First-principles data

crystal, symmetry, system, method, result
Si7Ge3Sn4, "Imm2, orthorhombic", +1% uniaxial strain parallel to [010], r²SCAN, longest Ge bond length in the first coordination shell 2.605 Å; average transverse strain -0.231 %
GeSc2SeTe3, Imm2, -, PBEsol, longest Ge bond length in the first coordination shell 3.127 Å
SnSi5Ge6, Pmm2, -, PBEsol, longest Ge bond length in the first coordination shell 2.610 Å
ordered PdGe0.5Si0.5, "P2_1/m, monoclinic", "biaxial ε_∥ = +0.75%, (010) plane", PBEsol, longest Ge bond length in the first coordination shell 2.856 Å; lattice strain perpendicular to the (010) planes -1.276 %
Ge4S2SeTe, Pm, -2% biaxial strain in the (001) plane, rev-vdW-DF2, longest Ge bond length in the first coordination shell 2.813 Å; lattice strain perpendicular to the (001) planes 0.920 %
GeSiCSn, "Pmm2, orthorhombic", at a pressure of 4 GPa, PBE, longest Ge bond length in the first coordination shell 2.683 Å; relative change in volume ΔV/V_0 -4.202 %
GeSi11, "Cm, monoclinic", "biaxial ε_∥ = +3.6%, (001) plane", PBE, longest Ge bond length in the first coordination shell 2.488 Å; lattice strain perpendicular to the (001) planes -2.031 %
NiGe2, Cmce, -1% biaxial strain in the (001) plane, r²SCAN, longest Ge bond length in the first coordination shell 3.081 Å; lattice strain perpendicular to the (001) planes 0.707 %
TiTaSiGe, "Pmmm, orthorhombic", -2% uniaxial strain parallel to [100], PBE, longest Ge bond length in the first coordination shell 3.051 Å; average transverse strain 0.760 %
Pd5PtGe3, "Amm2, orthorhombic", "biaxial ε_∥ = +1.5%, (001) plane", PBEsol, longest Ge bond length in the first coordination shell 2.742 Å; lattice strain perpendicular to the (001) planes -1.968 %
PtNiGe, Pm, +0.8% biaxial strain in the (010) plane, PBE, longest Ge bond length in the first coordination shell 2.902 Å; lattice strain perpendicular to the (010) planes -1.470 %
Ge3Si, C2/m, -1.6% biaxial strain in the (100) plane, PBEsol, longest Ge bond length in the first coordination shell 2.447 Å; lattice strain perpendicular to the (100) planes 0.680 %
ordered Ge0.875Si0.125, "C2/m, monoclinic", "biaxial ε_∥ = +1%, (001) plane", PBEsol, longest Ge bond length in the first coordination shell 2.485 Å; lattice strain perpendicular to the (001) planes -0.460 %
ordered WGe0.8Si1.2, "Cm, monoclinic", "biaxial ε_∥ = +2%, (001) plane", PBEsol, longest Ge bond length in the first coordination shell 2.777 Å; lattice strain perpendicular to the (001) planes -0.776 %
GeSi2O6, "C2, monoclinic", "biaxial ε_∥ = -0.8%, (100) plane", PBEsol, longest Ge bond length in the first coordination shell 1.742 Å; lattice strain perpendicular to the (100) planes 0.472 %
Si3Ge3N8, Pm, +0.5% biaxial strain in the (001) plane, PBE, longest Ge bond length in the first coordination shell 1.873 Å; lattice strain perpendicular to the (001) planes -0.365 %